Simulation summary

At the r2SCAN+rVV10 level, AgPb2Te4Y (space group Cmmm) shows a formation energy per atom of -0.73 eV/atom.

According to DFT-r2SCAN, AsB4P3 (space group I-42m) has a formation energy per atom of -0.38 eV/atom.

At the DFT-r2SCAN level, NbSeZr2 (space group P4/nmm) shows a formation energy per atom of -0.71 eV/atom.

At the BEEF-vdW level, AlNbO6Ti (space group Pc) shows a formation energy per atom of -2.87 eV/atom.

At the r2SCAN+rVV10 level, RbK2Au3P2 (space group R-3m) shows a formation energy per atom of -0.56 eV/atom.

According to r2SCAN+rVV10, Cd5Li6Sb4Sn (space group P1) has a formation energy per atom of -0.42 eV/atom.

At the r2SCAN+rVV10 level, Bi4MgS7 (space group P-3m1) shows a formation energy per atom of -0.62 eV/atom.

According to DFT-PBEsol, CaCo2Ru3Sb6Ta2TiV2 (space group P3m1) has a formation energy per atom of -0.42 eV/atom.

At the DFT-r2SCAN level, Hf4KN5 (space group R-3m) shows a formation energy per atom of -1.71 eV/atom.

According to DFT-HSE06, Al4BeMgMn2Mo3O16 (space group P3m1) has a formation energy per atom of -2.54 eV/atom.

According to optB88-vdW, Mo4Si2P7 (space group R3m) has a formation energy per atom of -0.43 eV/atom.

At the r2SCAN+rVV10 level, Hg2Te2Zr (space group R3m) shows a formation energy per atom of -0.59 eV/atom.

At the DFT-PBEsol level, Au5Mg4Ta2W (space group P4/mmm) shows a formation energy per atom of -0.41 eV/atom.

According to DFT-PBEsol, CuLi2Sb (space group F-43m) has a formation energy per atom of -0.43 eV/atom.

At the DFT-r2SCAN level, Nb2Ge (space group Pnma) shows a formation energy per atom of -0.51 eV/atom.

According to DFT-r2SCAN, Ge3Ru4Sn (space group R3) has a formation energy per atom of -0.17 eV/atom.